Calculations on FePt2 (space group Cmcm) with r2SCAN yield a reflectivity (450 nm) of 62 %, a reflectivity (550 nm) of 64 %, a reflectivity (633 nm) of 66 % and a reflectivity (650 nm) of 65 %.
With r2SCAN, we obtain for Mg2Pd4SnBi (space group R-3m) a reflectivity (450 nm) of 47 %, a reflectivity (550 nm) of 43 %, a reflectivity (633 nm) of 46 % and a reflectivity (650 nm) of 47 %.
Calculations on tetragonal Au5SiSb (space group No. 123) with r2SCAN yield a reflectivity (450 nm) of 64 %, a reflectivity (550 nm) of 67 %, a reflectivity (633 nm) of 65 % and a reflectivity (650 nm) of 65 %.
Calculations on Sc8PtGa2 (space group C2/m) with r2SCAN yield a reflectivity (450 nm) of 44 %, a reflectivity (550 nm) of 51 %, a reflectivity (633 nm) of 56 % and a reflectivity (650 nm) of 57 %.
With r2SCAN, we obtain for Cu3Au-type Ni3In a reflectivity (450 nm) of 53 %, a reflectivity (550 nm) of 67 %, a reflectivity (633 nm) of 71 % and a reflectivity (650 nm) of 71 %.
With r2SCAN, we obtain for orthorhombic SrCu2GaAl2 (space group No. 63) a reflectivity (450 nm) of 59 %, a reflectivity (550 nm) of 60 %, a reflectivity (633 nm) of 58 % and a reflectivity (650 nm) of 57 %.
Calculations on Mg5Rh4Au (space group P4/mmm) with r2SCAN yield a reflectivity (450 nm) of 59 %, a reflectivity (550 nm) of 61 %, a reflectivity (633 nm) of 64 % and a reflectivity (650 nm) of 64 %.
With r2SCAN, we obtain for orthorhombic LaAu3Ga3 (space group No. 59) a reflectivity (450 nm) of 56 %, a reflectivity (550 nm) of 54 %, a reflectivity (633 nm) of 61 % and a reflectivity (650 nm) of 62 %.
With r2SCAN, we obtain for orthorhombic Pt2ZnAl3 (space group No. 26) a reflectivity (450 nm) of 48 %, a reflectivity (550 nm) of 44 %, a reflectivity (633 nm) of 47 % and a reflectivity (650 nm) of 48 %.
Calculations on tetragonal Sc5Co2Au (space group No. 140) with r2SCAN yield a reflectivity (450 nm) of 55 %, a reflectivity (550 nm) of 56 %, a reflectivity (633 nm) of 58 % and a reflectivity (650 nm) of 58 %.
Calculations on Rh8SnSb2 (space group Immm) with r2SCAN yield a reflectivity (450 nm) of 62 %, a reflectivity (550 nm) of 64 %, a reflectivity (633 nm) of 68 % and a reflectivity (650 nm) of 68 %.
Calculations on cubic Y4Pd12Zn (space group No. 229) with r2SCAN yield a reflectivity (450 nm) of 53 %, a reflectivity (550 nm) of 57 %, a reflectivity (633 nm) of 55 % and a reflectivity (650 nm) of 55 %.
With r2SCAN, we obtain for tetragonal YHf4Zn5 (space group No. 123) a reflectivity (450 nm) of 53 %, a reflectivity (550 nm) of 55 %, a reflectivity (633 nm) of 56 % and a reflectivity (650 nm) of 56 %.
Calculations on tetragonal YHgIn2 (space group No. 123) with r2SCAN yield a reflectivity (450 nm) of 70 %, a reflectivity (550 nm) of 74 %, a reflectivity (633 nm) of 74 % and a reflectivity (650 nm) of 74 %.
With r²SCAN+rVV10, we obtain for rhombohedral Ga2BiAs (space group No. 160) a reflectivity (450 nm) of 41 %, a reflectivity (550 nm) of 40 %, a reflectivity (633 nm) of 41 % and a reflectivity (650 nm) of 42 %.
With r2SCAN, we obtain for tetragonal ScZr2SnC (space group No. 123) a reflectivity (450 nm) of 44 %, a reflectivity (550 nm) of 45 %, a reflectivity (633 nm) of 50 % and a reflectivity (650 nm) of 50 %.